Calculated properties

ordered Al0.5Ga0.5P0.5As0.25Sb0.25 (space group Cm), -0.5% equibiaxial strain in (100) / HSE06@PBE / calculated smallest valence-to-conduction band gap at the same k-point: 1.277 eV
ordered ReS1.25Se0.75 (space group P3m1) / WC / near-Fermi-level density of states (DOS, window half-width ≈ 0.4 eV): 0.745 states/eV per atom
ordered Ge0.25Si0.75O2 (space group C2) / PBE / calculated band gap Eg: 4.9 eV
LiTl2Bi3Se6 (space group C2/m), +0.75% biaxial strain in the (010) plane / PBE / mean atomic volume: 29 Å3/atom
Ba2SrTi3O9 (space group Amm2), -1.5% biaxial (001) strain at constant perpendicular cell length / PBEsol / effective mass of electrons: 0.58 m0
HfVN2 (space group P4/mmm), ferromagnetic configuration / LDA / near-Fermi-level density of states (DOS, window half-width ≈ 0.4 eV): 0.703 states/eV per atom / spin polarization near the Fermi level: 28.50 %
MgSb2 (space group Amm2) / PBEsol / near-Fermi-level density of states (DOS, window half-width ≈ 0.4 eV): 0.456 states/eV per atom / structural energy difference relative to the P21/m form: 42.20 meV per atom
GaAl2Sb3 (space group P3m1), at a pressure of 3 GPa / HSE06@PBE / calculated smallest valence-to-conduction band gap at the same k-point: 1.378 eV
hexagonal close-packed osmium, at a pressure of 4 GPa / PBE / volumetric change: -0.959 %
Cd5PbS5Se (space group P3m1), at 0.5 GPa / PBE / harmonic mean of the directional hole effective masses: 0.412 m0
Cs2PtH6 (space group Fm-3m) / RPBE / ⟨ε∞⟩: 2.752 / orientationally averaged refractive index in the long-wavelength limit: 1.659 / Δn (ne − no): 0.000
ZnMn3O7 (space group R-3) / PBEsol / mean atomic volume: 11 Å3/atom